DFT results

parallel-plate capacitor of wurtzite-type Al0.67Sc0.33N(0001) with both Pt(111) plates grounded, 8 cation monolayers, zigzag cation ordering, fcc Pt electrodes strained to the film's in-plane lattice, abrupt single-domain, electrode metal of the first plane at the top interface swapped for Ti, P pointing from the top interface toward the bottom one
functional: PBEsol on r2SCAN+rVV10 geometries
remark: the same calculation in HSE06 missed its lab check; an electrode reconstructed
electron barrier (interface that the polarization points away from): 0.42 eV
electron barrier (interface that the polarization points toward): 1.95 eV
hole barrier (interface that the polarization points away from): 2.51 eV
hole barrier (interface that the polarization points toward): 0.98 eV

a shorted capacitor of tetragonal (P4mm) BaTiO3 (001) on SrO-ended SrRuO3(001) and under SrO-ended SrVO3(001), 17 cation planes thick, ending in TiO2, cubic perovskite SrRuO3 and cubic perovskite SrVO3 strained to fit the film, abrupt single-domain model, polarized away from the top interface
functional: RPBE on r2SCAN+rVV10 geometries
remark: the same calculation in HSE06 missed its lab check; sensitive to spin; a band edge is near the Fermi level in r2SCAN+rVV10, so carriers may spill into the film
electron barrier (interface that the polarization points away from): 0.45 eV
electron barrier (interface that the polarization points toward): 0.06 eV
hole barrier (interface that the polarization points away from): 1.45 eV
hole barrier (interface that the polarization points toward): 1.84 eV

a shorted capacitor of monoclinic (P21/c) Hf0.5Zr0.5O2 (001) between N-ended TiN(111) electrodes, 8 cation planes thick, ordered alloy, clamped to the polar phase's lattice, twofold axis a along the polar phase's long axis, rock-salt TiN strained to fit the film, abrupt single-domain model
functional: HSE06 band edges on the r2SCAN+rVV10 line-up
remark: this method missed its lab check; an electrode reconstructed
electron barrier (mean of both interfaces): 2.29 eV
hole barrier (mean of both interfaces): 3.16 eV

a shorted capacitor of tetragonal (P4mm) PbZr0.5Ti0.5O3 (001) between Cr(001) electrodes, 16 cation planes thick, ending in (Zr,Ti)O2 below and PbO above, ordered alloy, bcc Cr strained to fit the film, abrupt single-domain model, polarized toward the top interface
functional: HSE06 band edges on the r2SCAN+rVV10 line-up
remark: this method missed its lab check; sensitive to spin
electron barrier (interface that the polarization points away from): 0.79 eV
electron barrier (interface that the polarization points toward): 0.63 eV
hole barrier (interface that the polarization points away from): 2.75 eV
hole barrier (interface that the polarization points toward): 2.91 eV

a shorted capacitor of polar (Pca21) Hf0.5Zr0.5O2 (001) between Nb(001) electrodes, 8 cation planes thick, ordered alloy, bcc Nb strained to fit the film, abrupt single-domain model, polarization counted from cubic fluorite
functional: TASK on r2SCAN+rVV10 geometries
remark: the same calculation in HSE06 missed its lab check
electron barrier (interface that the polarization points away from): 1.65 eV
electron barrier (interface that the polarization points toward): 1.31 eV
hole barrier (interface that the polarization points away from): 3.68 eV
hole barrier (interface that the polarization points toward): 4.03 eV

shorted metal-ferroelectric-metal structure of Pca2_1 Hf0.5Zr0.5O2(001) with Re(0001) as top and bottom electrodes, hcp rhenium strained onto a cation-ordered film of 8 cation planes, sharp-interface monodomain model, polarization relative to the cubic CaF₂-type structure
functional: HSE06 band edges on the r2SCAN+rVV10 line-up
remark: this method missed its lab check; the electrode is strained by up to 5.5%
electron barrier (interface that the polarization points away from): 1.97 eV
electron barrier (interface that the polarization points toward): 2.89 eV
hole barrier (interface that the polarization points away from): 3.82 eV
hole barrier (interface that the polarization points toward): 2.90 eV

short-circuited LaNiO3(001)/HfO2(001)/LaNiO3(001) capacitor with a polar Pca2_1 film and NiO2-terminated electrodes, 8 cation monolayers, strained cubic perovskite LaNiO3 fitted to the film, sharp single-domain model, polarization zero in cubic fluorite
functional: PBEsol on r2SCAN+rVV10 geometries
remark: the same calculation in HSE06 missed its lab check; the electrode is strained by up to 6.6%; an electrode reconstructed; sensitive to spin; a band edge is near the Fermi level in r2SCAN+rVV10, so carriers may spill into the film
electron barrier (interface that the polarization points away from): 4.21 eV
electron barrier (interface that the polarization points toward): 4.19 eV
hole barrier (interface that the polarization points away from): 0.15 eV
hole barrier (interface that the polarization points toward): 0.18 eV

a shorted capacitor of polar (Pca21) HfO2 (001) between W(110) electrodes, 8 cation planes thick, bcc W strained to fit the film, abrupt single-domain model, polarization counted from cubic fluorite, with 1/2 O removed and 1/2 N added for each outermost cation at its top interface, polarized toward the top interface
functional: PBEsol on r2SCAN+rVV10 geometries
remark: the same calculation in HSE06 missed its lab check
electron barrier (interface that the polarization points away from): 1.46 eV
electron barrier (interface that the polarization points toward): 1.18 eV
hole barrier (interface that the polarization points away from): 2.91 eV
hole barrier (interface that the polarization points toward): 3.19 eV

short-circuited Rh(001)/KNbO3(001)/Rh(001) capacitor with a tetragonal P4mm film, NbO2-terminated bottom, KO-terminated top, 16 cation monolayers, fcc Rh electrodes strained to match the film, abrupt single-domain supercell, polarization pointing toward the top electrode
functional: PBEsol with a finer k-mesh on r2SCAN+rVV10 geometries
remark: the same calculation in HSE06 missed its lab check; sensitive to the k-mesh; a band edge is near the Fermi level in r2SCAN+rVV10, so carriers may spill into the film
electron barrier (interface that the polarization points away from): 0.06 eV
electron barrier (interface that the polarization points toward): -0.02 eV
hole barrier (interface that the polarization points away from): 1.49 eV
hole barrier (interface that the polarization points toward): 1.57 eV